[PBE0-D3(BJ)//ωB97X-D3(BJ) (ωB97X-V for some structures)] intermediate in the gas-phase ligand-exchange reaction WHCl₄ + BH₃ → WH₂Cl₃ + BH₂Cl, doublet, with both the old and the new bonds, off the path (remark: not checked against measurements; strong spin-orbit coupling is left out): enthalpy at 298 K relative to the separated reactants = -98.9 kJ/mol
[r2SCAN] monoclinic HfO2 (P21/c), Ir on Hf's site: Bader charge of the Ir atom (defect charge -5) = -0.28 e
[r2SCAN] amorphous Ga2O3, Ga atom (bonded to 5 O; 3.63 Å from the defect) at an O vacancy holding two H (charge +2; as one H on metal and a hydroxyl; the missing O was bonded to 3 Ga; nearest metals Ga at 1.8 Å, Ga at 1.8 Å, Ga at 2.3 Å, Ga at 2.9 Å and Ga at 3.3 Å) (remark: not checked against measurements; a learned potential made the glass; without the cell's charged background, about 0.2 eV higher per unit of positive charge; with the core hole its sign may differ): initial-state Ga 1s binding-energy shift (relative to its element's mean in the defect-free film) = 0.26 eV, initial-state Ga 1s binding-energy shift (relative to the same atom without the defect) = 0.06 eV
[r2SCAN] InGaZnO₄ (R3m) containing 3.1×10²¹ cm⁻³ of Pb_In defects (25% of In sites), host crystal with unmixed Ga and Zn layers at its undoped r2SCAN lattice constants, regularly spaced neutral dopants, without spin-orbit effects (remark: not checked against measurements; its carriers are neither clearly free nor bound; the conduction band edge is ill-defined): shift on doping of the lowest level into which the conduction band edge splits = -0.936 eV, spectral weight of the lowest level into which the conduction band edge splits = 69 %, shift on doping of the second-lowest level into which the conduction band edge splits = 1.229 eV, spectral weight of the second-lowest level into which the conduction band edge splits = 29 %
[DD-RSH-CAM] 2H-MoTe2 (P63/mmc), Pt on Mo's site (remark: spin-orbit coupling matters here, and is left out; less sure for a partly filled d or f shell; a charge may not be stable): transition level above valence band (-1/-2) = 1.03 eV, transition level below conduction band (-1/-2) = 0.11 eV
[PBEsol] (101) surface of α-cristobalite SiO₂ with 4.9 Q³ silanols/nm², band of the antisymmetric C-H stretch of CH3 bonded to Si (4 modes per cell) at the reacting site after the step O-H* + SiMe3(NEt2) → O-SiMe2(NEt2)* + CH4, simulation cell of 1.6 nm² (remark: such values missed their lab check in r2SCAN+rVV10; the product may have lower forms): harmonic wavenumber (intensity-weighted mean) = 3042 cm-1
[HSE06 ΔSCF] amorphous Al₂O₃ on an amorphous InGaZn₄O₇ substrate, Al atom (bonded to 5 O at 1.75 to 2.01 Å; 3.0 Å from the defect's centre; 3.1 Å into the amorphous Al2O3 from the interface) at an O vacancy with added S (charge +6; 0.9 Å into the amorphous Al2O3 from the interface) in a stack (remark: atoms' shifts narrowly missed their lab check; one small model of the interface; includes a wider rearrangement of the stack; an unsure alignment; atoms move off their sites; the passivant doesn't stay bonded at the defect; the frozen core made Al's shifts 12% off in test molecules): core-level Al 2p binding-energy shift (relative to the mean line inside the amorphous Al2O3 without the defect) = 1.67 eV
[transition-state theory on r²SCAN+rVV10] SnO₂ glass, reaction Sn-O + HBr → Sn-Br + H-O of one molecule with one Sn-O bond, one typical bond, r = 2.05 Å, θ(Sn–O–Sn) = 102°/130° to it, nearest neighbors of attacked Sn: 6 O, of leaving O: 3 Sn (remark: not checked against measurements; a learned potential made the glass; other bonds change too; no tunnelling or back reaction): log10 of the prefactor in s⁻¹ (including the zero-point term, 25 °C) = 13.4, log10 of the prefactor in s⁻¹ (including the zero-point term, 400 °C) = 13.3, log10 of the prefactor in s⁻¹ (including the zero-point term, 900 °C) = 13.2
[RPBE ΔSCF on r²SCAN+rVV10 geometries] clean (100) surface of copper, O atom (bonded to 4 Cu of the surface) of adsorbed atomic O, coverage = 0.99/nm2: core-level O 1s binding energy (from the Fermi level, calibrated to one measured line) = 529.37 eV
[r²SCAN with half a core hole] non-crystalline In-Zn oxide of metal composition In:Zn = 2:1, O atom (neighbours Zn at 2.04 Å (which has 4 O), In at 2.11 Å (5 O), In at 2.18 Å (6 O)), quenched, defect-free, sample ID 4, 1 eV broadening applied, energy calibrant: measured ZnO peak (remark: not checked against measurements; a learned potential made the glass): peak cross-section of the O K-edge absorption (1st of 4 peaks) = 1.05 Mb, peak cross-section of the O K-edge absorption (2nd of 4 peaks) = 0.77 Mb, peak cross-section of the O K-edge absorption (3rd of 4 peaks) = 0.84 Mb, peak cross-section of the O K-edge absorption (4th of 4 peaks) = 0.50 Mb
[r2SCAN] non-crystalline In-Zn oxide of metal composition In:Zn = 1:5, Zn atom (bonded to 4 O; 2.64 Å from the defect) at an O vacancy holding one H (charge -1; as H on metal; the missing O was bonded to 4 Zn; nearest metals Zn at 1.7 Å, Zn at 1.8 Å, Zn at 1.9 Å, Zn at 2.1 Å and Zn at 3.2 Å) (remark: not checked against measurements; a learned potential made the glass; it may ionize in a larger cell; metals trap two of the electrons, and in HSE06 such forms are almost never as stable as charge +1; without the cell's charged background, about 0.2 eV higher per unit of positive charge; with the core hole its sign may differ): initial-state Zn 1s binding-energy shift (relative to its element's mean in the defect-free film) = 0.07 eV, initial-state Zn 1s binding-energy shift (relative to the same atom without the defect) = 0.03 eV
[HSE06 on r²SCAN+rVV10 geometries] freestanding ZrO₂ membrane with (010) faces and 6 cation layers, derived from the monoclinic P21/c polymorph, 27 Å² surface cell, each side modified by 1 × (−3 O, +2 N) (remark: not checked against measurements; the k-mesh can miss a band edge): ionisation energy (mean of both faces) = 6.02 eV, electron affinity (mean of both faces) = 2.40 eV
[HSE06] sapphire (aluminum oxide), F_O–La_Al, charge 0, spin 1/2, about C1 symmetry, nucleus: O with 4 Al at 1.87 to 2.01 Å, 1.9 Å from the atom with the most spin (remark: this charge is never the stable one): isotropic ¹⁷O hyperfine coupling a = -65.2 MHz, axial ¹⁷O hyperfine coupling b (A∥ = a + 2b) = -5.06 MHz, quadrupole coupling eQVzz/h of ¹⁷O = 1.71 MHz, field-gradient asymmetry η = 0.36, net spin on the atom (in its Voronoi cell) = 0.052 electrons, net s spin on the atom (in its PAW sphere) = 0.007 electrons
[RPBE on r²SCAN geometries] hexagonal TaN (tantalum mononitride) (#187), Pdᵢ migration (remark: not checked against measurements): migration barrier (within the (001) plane) = 2.05 eV, upper bound on the migration barrier (in all three dimensions) = 3.83 eV, solution energy at the highest saddle (against bulk Pd) = 13.38 eV, energy of the true interstitial above the lowest form, where it takes a host atom's site = 0.30 eV, migration barrier as a true interstitial, never resting on a host atom's site = 2.66 eV
[LAK on r²SCAN geometries] beryllium-doped silicon (Fd-3m) with a substitutional dopant concentration of 7.7×10²⁰ cm⁻³ (1.56 at.%), without spin-orbit coupling, periodic arrangement of neutral dopant atoms, undoped bulk r2SCAN cell dimensions (remark: not checked against measurements): shift on doping of the lowest level into which the valence band edge splits = -0.639 eV, spectral weight of the lowest level into which the valence band edge splits = 10 %, shift on doping of the second-lowest level into which the valence band edge splits = 0.227 eV, spectral weight of the second-lowest level into which the valence band edge splits = 89 %
[optB88-vdW//rev-vdW-DF2] the reaction NiCp(NO)* → Ni(Cp)* + NO* on Ni-terminated δ-Ni2Si(100) (axes b < a < c) precovered with 5.7 CH3 per nm², 1.05 nm² cell (remark: the same calculation in rev-vdW-DF2 missed its lab check on clean surfaces' barriers; the layer rearranges into a higher form than its reference, and a lower one may exist; DFT didn't follow the whole path; it binds differently on the clean surface): energy of the transition state less that on the clean surface, both relative to the gas = 1.32 eV
[r²SCAN+rVV10] ferroelectric Pca2_1 Hf₀.₅Zr₀.₅O₂(001) film sandwiched between Nb(110) electrodes under short-circuit conditions, 8 cation planes thick, ordered alloy, bcc Nb strained to fit the film, abrupt single-domain model, polarization counted from cubic fluorite, polarized from bottom to top, with one O moved from the film's outermost layer into the electrode at the top interface, one per 79 Å², neutral cell, planes counted from the interface that the polarization points away from (remark: not checked against measurements): defect-induced band shift relative to the Fermi level in cation plane 7 = -0.03 eV, defect-induced band shift relative to the Fermi level in cation plane 8 = 0.06 eV
[r²SCAN on HSE06 geometries] diamond-cubic germanium, C_Ge–Hᵢ, at the measured lattice, charge 0, spin 1/2, about C3v symmetry, nucleus: C with 1 H at 1.11 Å and 3 Ge at 2.05 to 2.06 Å, part of the defect, 3.28 Å from the atom with the most spin: net spin on the atom (in its Voronoi cell) = 0.072 electrons
[transition-state theory with Eckart tunneling on PBE0-D3(BJ)//ωB97X-D3(BJ)] reaction of InCl₃ with CH₃SH to form In(CH₃S)Cl₂ and HCl in the gas phase (remark: the same calculation in ωB97M-V missed its lab check on rates): log10 of the rate constant in cm³ molecule⁻¹ s⁻¹ (100 °C, high-pressure limit) = -12.2, log10 of the rate constant in cm³ molecule⁻¹ s⁻¹ (200 °C, high-pressure limit) = -12.4, log10 of the rate constant in cm³ molecule⁻¹ s⁻¹ (300 °C, high-pressure limit) = -12.6, log10 of the rate constant in cm³ molecule⁻¹ s⁻¹ (400 °C, high-pressure limit) = -12.8
[HSE06 on r²SCAN geometries] amorphous InGaZnO_x (In/Ga/Zn molar ratio 1/3/6), Zn atom (bonded to 4 O; to 3 O without the defect; 2.56 Å from the defect) at interstitial H (charge -1; as a hydroxyl; nearest metals Zn at 2.6 Å, Zn at 2.6 Å, Zn at 2.6 Å, Ga at 2.7 Å and Zn at 2.7 Å) (remark: such values missed their lab check; a learned potential made the glass; metals trap two of the electrons, and in HSE06 such forms are almost never as stable as charge +1; includes a lasting rearrangement of the glass): quadrupole coupling C_Q of ⁶⁷Zn = 18.8 MHz
[LAK on r²SCAN geometries] non-crystalline Ga-Zn oxide of metal composition Ga:Zn = 1:1, Ga atom (bonded to 5 O; 3.98 Å from the defect) at an O vacancy holding two H (charge +2; as one H on metal and a hydroxyl; the missing O was bonded to 2 Ga and 1 Zn; nearest metals Ga at 1.7 Å, Ga at 1.9 Å, Zn at 2.3 Å, Zn at 2.7 Å and Ga at 3.4 Å) (remark: such values missed their lab check; a learned potential made the glass): quadrupole coupling C_Q of ⁷¹Ga = -22.4 MHz
[HSE06 on r²SCAN geometries] non-crystalline In-Zn oxide of metal composition In:Zn = 1:3, H atom (neighbours Zn at 1.88 Å (which has 4 O), Zn at 1.90 Å (3 O), Zn at 1.97 Å (4 O); nearest O at 2.92 and 2.95 Å) at an O vacancy holding one H (charge +1; as H on metal; the missing O was bonded to 4 Zn; nearest metals Zn at 1.9 Å, Zn at 2.0 Å, Zn at 2.0 Å, Zn at 3.0 Å and Zn at 3.5 Å) (remark: such values missed their lab check, which had only other elements; a learned potential made the glass): quadrupole coupling C_Q of ²H = -0.030 MHz, field-gradient asymmetry η = 0.67
[r²SCAN ΔSCF on HSE06 geometries] amorphous Al₂O₃ on an amorphous In₃GaZn₂O₈ substrate, O atom (bonded to 1 H at 0.97 Å and 2 In at 2.10 to 2.15 Å; bonded to the added H; 1.1 Å into the amorphous In3GaZn2O8 from the interface) at an O vacancy with added 2 H (charge +4; 2.3 Å into the amorphous In3GaZn2O8 from the interface) in a stack (remark: atoms' shifts narrowly missed their lab check; one small model of the interface; includes a wider rearrangement of the stack; an unsure alignment; the passivant doesn't stay bonded at the defect; the defect has rebonded away from its first site): core-level O 1s binding-energy shift (relative to the mean line inside the amorphous In3GaZn2O8 without the defect) = 2.46 eV
[ωB97M-V/SMD//B3LYP-D4] reaction H₂O₂ + Al(OH)₂(NHAlF₂(H₂O))(H₂O) → AlF₂(OOH)(H₂O) + Al(OH)₂(NH₂)(H₂O) in water, undissociated solutes at 1 mol L⁻¹ in pure water, no explicit solvent molecules (remark: checked against only a few measurements): Gibbs energy of reaction at 25 °C = -11.8 kJ/mol, electronic energy of reaction = -2.8 kJ/mol
[harmonic transition-state theory on optB88-vdW//rev-vdW-DF2] the reaction Mo(C6H6)2* → Mo(cyclo[CCHCHCHCHCH])(C6H6)* + H* on Si-terminated tetragonal MoSi2(112) precovered with 3.6 N(CH3)2 per nm², 1.65 nm² cell (remark: the same calculation in rev-vdW-DF2 missed its lab check on clean surfaces' barriers; the surface itself rearranges; may be too fast, as any rise to the separated fragments isn't counted): log10 of the forward rate constant in s⁻¹ (200 °C) = -3.0, log10 of the forward rate constant in s⁻¹ (300 °C) = -0.4, log10 of the forward rate constant in s⁻¹ (400 °C) = 1.5, log10 of the reaction probability per collision from the gas (300 °C, if the layer doesn't block it) = -9.2
[transition-state theory with Eckart tunneling on PW6B95-D3(BJ)//ωB97X-D3(BJ)] gas-phase EtCp protonolysis (EtCp)Rh(CO)2 + HBr → RhBr(CO)₂ + EtCpH, EtCpH: 1-ethylcyclopentadiene (remark: the same calculation in ωB97M-V missed its lab check on rates): log10 of the rate constant in cm³ molecule⁻¹ s⁻¹ (100 °C, high-pressure limit) = -24.6, log10 of the rate constant in cm³ molecule⁻¹ s⁻¹ (200 °C, high-pressure limit) = -22.3, log10 of the rate constant in cm³ molecule⁻¹ s⁻¹ (300 °C, high-pressure limit) = -20.8, log10 of the rate constant in cm³ molecule⁻¹ s⁻¹ (400 °C, high-pressure limit) = -19.7
[r²SCAN ΔSCF] cubic Y2O3 (Ia-3), Ca on Y's site next to F on O's site, charge 0, on the Y site with 6 O at 2.28 Å, atom: Ca with 5 O at 2.29 to 2.36 Å and 1 F at 2.43 Å, part of the defect (remark: such values missed their lab check, which had only other elements): core-level Ca 2p binding-energy shift (relative to Ca on Y's site at charge -1) = 0.49 eV, initial-state part of the Ca 2p shift (relative to Ca on Y's site at charge -1) = 0.47 eV, final-state (screening) part of the Ca 2p shift (relative to Ca on Y's site at charge -1) = 0.02 eV
[ωB97X-D3(BJ)] gas-phase ligand exchange Pt(MeCp)(CH3)3 + SiH2I2 → Pt(MeCp)(CH3)2I + SiH2ICH3: reaction entropy at 298 K and 1 bar = -3.6 J/(mol K)
[r2SCAN] amorphous InGaZnO_x (In/Ga/Zn molar ratio 1/3/2), O atom (bonded to 1 In, 2 Ga and 1 Zn; 3.54 Å from the defect) at interstitial H (charge +1; as a hydroxyl; nearest metals Ga at 2.4 Å, Ga at 2.5 Å, Ga at 2.5 Å, Zn at 2.6 Å and In at 3.1 Å) (remark: not checked against measurements; a learned potential made the glass; without the cell's charged background, about 0.2 eV higher per unit of positive charge; with the core hole its sign may differ): initial-state O 1s binding-energy shift (relative to its element's mean in the defect-free film) = -0.12 eV, initial-state O 1s binding-energy shift (relative to the same atom without the defect) = 0.33 eV
[RPBE] Pd2Al3 (P-3m1), off-center O on Pd's site (remark: not checked against measurements; a lower pair with a displaced host atom isn't counted): formation energy relative to that of O's most stable site (extreme Pd-rich limit, where a native defect costs no energy) = 0.39 eV
[ωB97M-V//ωB97X-D3(BJ)] the gas-phase reaction Mo(MeCp)(CO)(NO) + Si(NH2)(OSiH3)3 → MoH(NHSi(OSiH3)3)(MeCp)(CO)(NO), second reactant: a molecular model of an amino group on oxide; surface modeled: silicon oxynitride (remark: not checked against measurements): activation enthalpy at 298 K (from separated reactants, singlet path) = -15.4 kJ/mol
[RPBE//rev-vdW-DF2] dissociation of adsorbed Si₂Cl₆ into 2 adsorbed SiCl₃ on the Si-terminated NiSi₂(111) surface precovered with 7.8 Cl per nm², A = 1.15 nm² (remark: only an estimate, as no saddle converged; the reactant is unbound in this method, so this means little): activation barrier from the adsorbed reactant = 2.62 eV